Calculated properties

fluorine-terminated bixbyite-type In2O3(111) with a F surface density of 3.4 nm⁻², reaction In(C2H5)* + 2 F* → In vacancy + InF2(C2H5)(g) at a top In atom (originally bonded to 3 O and 3 F), periodic surface cell, 1.78 nm² in area by ωB97M-V//r2SCAN+rVV10 (remark: not checked against measurements; a state may be metastable) => desorption energy of the etch product 5.08 eV
gas-phase reaction SiF3(OtBu) → SiF3(OH) + Me2C=CH2 by ωB97M-V//PBE0-D3(BJ) (remark: not checked against measurements) => activation enthalpy at 298 K (one step) 201.8 kJ/mol, Gibbs energy of activation at 298 K and 1 bar (one step) 195 kJ/mol, Gibbs energy of activation at 500 K and 1 bar (one step) 191 kJ/mol, Gibbs energy of activation at 700 K and 1 bar (one step) 188 kJ/mol
the gas-phase dissociative ionization e⁻ + HfS → Hf⁺ + S + 2 e⁻ by ωB97M-V//ωB97X-D3(BJ) (remark: not checked against measurements; includes a large, rough spin-orbit shift; spin-contaminated; an atom's spin-orbit lowering may be too small) => thermochemical threshold energy at 0 K 12.33 eV
Si–O bond-breaking step in the wet etching of SiO2 (modeled by the Si(OH)F2-OSiH3 cluster) by aqueous HO2⁻ with retention of the etchant's O–O bond, explicit solvation by 3 further H2O, 1 mol dm⁻³ etchant, associative mechanism as an alternative to the lowest route found by ωB97M-V/C-PCM//B3LYP-D4 (remark: this method missed its lab check) => Gibbs energy barrier at 25 °C (largest rise from the reactants or any minimum reached first) 76.2 kJ/mol